Calculated properties

Task: estimate the LDA result for a two-dimensional structure of MoTaSe4 (Cm) (2-layer).
Answer: mean density of states in a window of roughly ±0.2 eV centred on EF 0.601 states/eV per atom

When MoSe2 (P63/mmc) is measured, the formation enthalpy is -234.4 kJ/mol (298 K, fluorine combustion calorimetry).
Q: What does r2SCAN+rVV10 give for MoSe2 (P21/m) (remark: doubtful: it includes the strain energy of another functional's geometry)?
A: The E_form is -0.64 eV atom⁻¹.

Q: What does PBE+D3 give for a tetragonal CsO2(100) slab (I4/mmm) (film thickness 8.9 Å)?
A: The vacuum work function is 3.52 eV.

Task: estimate the MACE-MPA-0 (machine-learned potential) result for the (001) surface of SiGe (Pnma) (10.3 Å film, hydrogen-capped).
Answer: E_surf with the bulk solid and H2 molecules as reference states 0.120 J/m²

Task: estimate the LDA result for a two-dimensional structure of PtHfS2Te2 (Pm) (2-layer) (remark: doubtful).
Answer: vacuum work function 4.75 eV

Task: estimate the PBE result for Zn-site Au (Au(Zn)) (site 3 of 5) in Zn5S4Se (Cm) (1 out of 15).
Answer: cell parameter a 6.739 Å, unit cell dimension b 3.891 Å, c 16.16 Å, average distance from the impurity site to the 4 nearest atoms 2.509 Å and volume change per atom 0.867 %

Q: What does PBE give for a (001) slab of powellite (MoCaO4) (film thickness 8.5 Å) (remark: doubtful: it includes the strain energy of another functional's geometry)?
A: The surface energy is 0.42 J/m².

Task: estimate the PBEsol result for a neutral vacancy on the Ga sublattice (V(Ga)) in GaCsS2-mC16 (simulation box of 32 atoms).
Answer: largest local spin magnetic moment μ_spin 0.186 μ_B

Q: What does r2SCAN+rVV10 give for a two-dimensional structure of ReWS3Te (P21/m) (1L)?
A: The mean nearest-neighbor separation is 2.435 Å, the distance between the outermost atomic planes is 3.514 Å, the cell parameter a is 3.188 Å and the unit cell dimension b is 5.691 Å.

Q: What does TPSS give for B substituting for Si (site 2 of 5) in Ge7Si5 (P3m1) (1 in 15) (remark: doubtful: it includes the strain energy of another functional's geometry)?
A: The substitutional energy is 0.84 eV.

Q: What does LDA give for SnSi3Ge4 (P-43m)?
A: The S-wave velocity of the polycrystalline material is 3.395 km/s and the Debye temperature from elastic constants is 398.5 K.

Q: What does WC give for Nb-site Zr (Zr(Nb)) in Al2RuNb (I-4m2) (with 12.5% zirconium)?
A: The mean density of states in a window of roughly ±0.4 eV centred on EF is 0.466 states/eV per atom.